First-principles data

Task: estimate the PBE result for trigonal TaWN2 (tantalum tungsten nitride) [P3m1, trigonal] (+1.6% (0001) biaxial strain).
Answer: strain normal to the (0001) plane -1.421 %

Task: estimate the PET-OMat-S (machine-learned potential) result for monoclinic NaFeO2 (sodium iron oxide) [C2/m, monoclinic] (-0.75% (001) biaxial strain).
Answer: energy relative to the unstrained cell 1.190 meV/atom and mean in-plane stress, positive in tension -2.356 GPa

Task: estimate the PBE result for MnCrGe2 [Fm-3m].
Answer: density of states within about 0.2 eV of the Fermi level 0.445 states/eV per atom, mean Fermi velocity 4.260 10⁵ m/s, spin polarisation near the Fermi level -37.93 % and largest spin moment on one atom 2.257 μB

Task: estimate the PBEsol result for NbW3C2N2 [Pmm2] (+2% biaxial strain in the (001) plane).
Answer: theoretical band gap 0.0 eV

Task: estimate the GFN1-xTB (tight binding) result for trigonal GeSi5 [P3m1, trigonal] (+1% uniaxial strain parallel to [0001]).
Answer: mean electron mass 0.32 electron masses

Q: What does PBE give for MgZn5S6 [Cm] (at 8 GPa)?
A: The longest distance from Mg to its first shell of neighbours is 2.369 Å and the change in volume is -9.296 %.

Task: estimate the LAK result for Ta3NbC4 [P-6m2] (remark: doubtful: it includes the strain energy of another functional's geometry).
Answer: energy of formation -0.5 eV per atom

Task: estimate the r²SCAN result for monoclinic Zn4SSeTe2 [Pm, monoclinic].
Answer: theoretical band gap 0.8 eV